Q: What does r2SCAN+rVV10 give for a TiN(001) coating on HfN(110)?
A: The work of interfacial separation per unit area is 2.62 J m⁻², the effective work of adhesion min(W$_{sep}$, 2γ_metal) is 2.62 J m⁻² and the interfacial separation is 2.13 Å.

Q: What does r2SCAN with HSE06 band edges give for Ti$_2$AlC on top of InGaP$_2$(110) (remark: this method failed a lab check: a barrier's change between two contacts on one III–V crystal; this method failed a lab check: a barrier's change between two nitrides or other such compounds on Si or Ge)?
A: The Φ$_{Bn}$ is 0.70 eV and the Φ$_{Bp}$ is 1.03 eV.

Q: What does r2SCAN+rVV10 give for Im-3m V(110) on F-43m CdSe(110) (remark: this method failed a lab check: work of separation)?
A: The interface separation energy is 2.33 J m⁻².

Q: What does r2SCAN+rVV10 give for a Rh(001) coating on Y$_2$O$_3$(110)?
A: The interfacial separation is 2.22 Å.

Q: What does r2SCAN+rVV10 give for Al(001) on KMgF3(110) (cubic perovskite structure) (remark: this method failed a lab check: a work of adhesion's change between two substrates)?
A: The work of interfacial separation per unit area is 0.55 J m⁻², the effective work of adhesion min(W$_{sep}$, 2γ_metal) is 0.55 J m⁻² and the equilibrium contact angle is 123 degrees.

Task: estimate the r²SCAN result for amorphous SiO2/largely crystalline HfO2 with an oxide layer of La, at 10.9×10¹⁴ cations/cm² (remark: a learned potential made the glass; this method failed its lab check).
Answer: V$_{th}$ shift -0.911 V, added thickness 4.368 Å and formation energy E$_f$ per cation (crystalline oxide reference) -0.445 eV

Task: estimate the r2SCAN+rVV10 result for a tetragonal Sn(100)/cubic CeO$_2$(111) junction.
Answer: shortest nearest-neighbor distance across the interface 2.15 Å and dipole-induced potential shift at the interface -0.24 eV

Q: What does r²SCAN give for Ga$_{0.9}$Al$_{0.1}$O$_{1.5}$/GaN (remark: a learned potential made the glass)?
A: The volumetric mass density of the gate dielectric is 4.741 g/cc and the gate dielectric optical permittivity ε$_{opt}$ is 3.278.

Q: What does r2SCAN+rVV10 give for a Tl(0001) coating on baddeleyite-structured HfO$_2$(111) (remark: this method failed a lab check: a work of adhesion's change between two substrates)?
A: The work of interfacial separation per unit area is 0.47 J m⁻², the effective work of adhesion min(W$_{sep}$, 2γ_metal) is 0.47 J m⁻² and the equilibrium contact angle is 90 degrees.

Q: What does r2SCAN+rVV10 with HSE06 band edges give for rock-salt GdSb(100) on top of orthorhombic GeS(100) (remark: this method failed a lab check: a barrier's change between two metals on one substrate; 4f levels left out)?
A: The Φ$_{Bn}$ is 0.87 eV and the Φ$_{Bp}$ is 0.82 eV.

When Os on Si is measured, the Schottky barrier for electrons is 0.7 eV (300 K, n-type).
Q: What does r2SCAN with HSE06 band edges give for Os on top of Si(001)?
A: The Φ$_{Bn}$ is 0.58 eV and the Φ$_{Bp}$ is 0.54 eV.

Q: What does r2SCAN+rVV10 give for a cubic Cu$_3$Au(111)/hexagonal WSe$_2$(0001) junction (remark: this method failed a lab check: work of separation)?
A: The interface separation energy is 0.65 J m⁻².